DFT results

Task: estimate the r²SCAN result for ordered Ga0.5Al0.5P0.25Sb0.75 [Pmm2, orthorhombic].
Answer: V/N 26.8 Å³/atom

Q: What does GFN1-xTB (tight binding) give for divanadium nitride [P42/mnm, tetragonal]?
A: The V/N is 10.4 Å³/atom.

Task: estimate the GGA-PBEsol result for Mo2Ta3W [P4/mmm, tetragonal].
Answer: V/N 16.4 Å³/atom

Q: What does rev-vdW-DF2 give for InSbTe3 [P2/m, monoclinic]?
A: The V/N is 31.8 Å³/atom.

Q: What does HSE give for Sr2Cu2OSeF2 [P4mm]?
A: The V/N is 16.2 Å³/atom.

Q: What does MACE-MPA-0 (machine-learned potential) give for LiZrAu4 [F-43m]?
A: The V/N is 19.2 Å³/atom.

Q: What does r²SCAN give for B2Nb3 [P4/mbm, tetragonal]?
A: The V/N is 12.7 Å³/atom.

Task: estimate the r2SCAN+D3(BJ) result for vanadium oxydifluoride [Imm2, orthorhombic].
Answer: V/N 11.7 Å³/atom